DFT results

A vacancy of O in alpha-Al2O3 (space group R-3c) (charge 0, atom: O with 4 Al at 1.86 to 1.96 Å, 2.5 Å from the defect) was studied in r2SCAN ΔSCF (remark: such values missed their lab check), where its O 1s core-level shift relative to the perfect crystal equals -0.02 eV, its initial-state O 1s binding-energy shift with respect to the pristine crystal equals 0.18 eV and its final-state contribution to the O 1s core-level shift relative to the perfect crystal equals -0.20 eV.
a neutral N atom interacting with a neutral Rb atom in vacuum (spin-polarized (unrestricted), lowest state found) was studied in scalar-relativistic r2SCAN, where its expectation value of the total spin-squared operator S² at r = 1 Å equals 0.00, its expectation value of the total spin-squared operator S² at r = 1.1 Å equals 0.00, its expectation value of the total spin-squared operator S² at r = 1.2 Å equals 0.00, its expectation value of the total spin-squared operator S² at r = 1.3 Å equals 0.00, its expectation value of the total spin-squared operator S² at r = 1.4 Å equals 0.00 and its expectation value of the total spin-squared operator S² at r = 1.5 Å equals 0.00.
the gas-phase reaction YCp2(CF3) → YCp2 + CF3 was studied in r2SCAN-D4//PBE0-D3(BJ) (remark: not checked against measurements), where its BDE at 298 K equals 347.3 kJ/mol.
Within r2SCAN+rVV10, one Pt atom on a free-standing trigonal-prismatic (1H) MoS2 monolayer with two adjacent S top-bottom pairs missing (remark: not checked against measurements; leaving the opening costs more) is found to have an Eb for penetration through the sheet, from the landing site of 1.45 eV.
Within r2SCAN meta-GGA, the intrinsic stacking fault (ISF) on (111) in iridium (space group Fm-3m) (3% compressive strain normal to the plane, including the work done against the constant normal stress) (remark: rough) is found to have an excess volume per unit fault area, ΔV/A of -0.01 Å.
Within transition-state theory on optB88-vdW//r2SCAN+rVV10, the reaction Hf(MeCp)2Me(OMe) → Hf(MeCp)2(OMe)* + Me* (Hf(MeCp)2Me(OMe) = methoxo(methyl)bis(methylcyclopentadienyl)hafnium) on a-TiO2 with an OH site density of 4.1 sites/nm² (1.46 nm² periodic slab, gas held at 10 Pa) (remark: r2SCAN+rVV10 missed its lab check on sticking probabilities; a lower path may exist; one patch of a glass that a learned potential made; the saddle covers only part of the step; with estimated vibrations) is found to have a log10 k_fwd (k_fwd in s⁻¹, adsorbed reactant) at 250 °C of 4.2.
Within transition-state theory on r2SCAN+rVV10, tricarbonyl(trimethylenemethane)ruthenium adsorbed on a full inhibitor layer of trimethoxy(propyl)silane (bound by Si(nPr)(OMe)3 + H* → SiC5H13O2* + CH4O; 2.3 per nm²) on hydroxylated monoclinic ZrO2(-111), with 4.5 bridging OH per nm² (1.33 nm² cell, gas at 10 Pa) (remark: not checked against measurements; with estimated vibrations) is found to have a log10 of the equilibrium fractional coverage by the intact molecule at 250 °C, ignoring reactions of -9.5.
Within rev-vdW-DF2, the reaction ScCp2Cl(g) + 11/2 [AlH(CH3)2]2(g) → Al3Sc(s) + 2 AlCp(g) + 5 Al(CH3)3(g) + AlCl(g) + 2 H2(g) + 7 CH4(g) (remark: this method missed its lab check, putting depositions too far uphill) is found to have a reaction energy (electronic) of 3.12 eV, a ΔG at 200 °C with each gas at 1 bar of -3.20 eV, a ΔG at 300 °C with each gas at 1 bar of -4.52 eV and a ΔG at 400 °C with each gas at 1 bar of -5.81 eV.
a neutral Cr atom interacting with a neutral Hf atom in vacuum (spin-polarized (unrestricted), lowest state found) was studied in scalar-relativistic r2SCAN, where its net number of unpaired electrons at 0.7 Å equals 0.00, its net number of unpaired electrons at 0.8 Å equals 0.00, its net number of unpaired electrons at 0.9 Å equals 0.00, its net number of unpaired electrons at 1 Å equals 0.00, its net number of unpaired electrons at 1.1 Å equals 0.00 and its net number of unpaired electrons at 1.2 Å equals 0.00.
A surface Zn atom (bonded to 4 O; 1.3 Å below the adsorbate-free surface's top heavy atom; one of 2 alike) beside reacted HBr (split into Br (on Zn) and H (on O)) on hydroxylated w-ZnO(0001) with a bridging OH coverage of 5.6 nm⁻² (areal coverage of 0.92 per square nanometer) was studied in HSE06 ΔSCF on r2SCAN+rVV10 geometries (remark: its lab check passed, but had no case like this; the slab has an unscreened polarization field; the slab's own field lowers the top's lines by roughly 0.2 eV against the substrate's; its calibration, in a metal, may not carry over; other products may be lower), where its Zn 2p3/2 binding energy (referenced to the vacuum level of the adsorbate-free surface, calibrated to one measured line) equals 1024.62 eV.
A C atom (bonded to 3 H and N; one of 6 alike) of intact adsorbed ZrCp(NMe2)3 on OH-terminated m-HfO2(-111) (terminal OH: 2.3 nm⁻², bridging OH: 2.3 nm⁻²) (areal coverage of 0.76 per square nanometer) was studied in r2SCAN on r2SCAN+rVV10 geometries, where its Q_Bader of C (ground state) equals 0.37 e, its net Bader charge of the core-ionized carbon atom, core-hole charge included equals -0.72 e, its extra electrons in the adsorbate's Bader volumes with the core hole relative to the ground state (overestimate of charge transfer) equals 0.09 and its initial-state C 1s CLS range over like atoms (max − min) equals 0.65 eV.
Al(C2H5)(acac) on RhAl(110) terminated by both Al and Rh (acac: acetylacetonate) was studied in RPBE//rev-vdW-DF2 (remark: the same calculation in rev-vdW-DF2 missed its lab check), where its reaction energy to form it from solid aluminum and gaseous CH4, H2O and H2 equals 6.15 eV.